DFT results

With GGA-PBEsol, we obtain for Al2 Ga1 In1 O6 (Cm, no. 8) a lowest zone-center optical phonon frequency (negative if imaginary) of 100.1 cm-1. With GGA-PBEsol, we obtain for a freestanding sheet of Se1 Te1 Zr1 a computed E_g (direct) of 0.575 eV. With GGA-PBE, we obtain for ordered Hf₀.₅Zr₀.₅Se₂ (R3̄m, no. 166) (+3% biaxial strain in the (0001) plane) an average DOS within approximately ±0.2 eV of the Fermi level of 0.258 states/eV per atom. With r²SCAN, we obtain for CdHgCa2S4 (P3m1) an orientationally averaged effective hole mass (harmonic average) of 0.400 m₀, a Voigt–Reuss–Hill shear modulus of 8.41 GPa, an E_VRH of 23.84 GPa, a c11 of 63.53 GPa and a c12 of 43.01 GPa.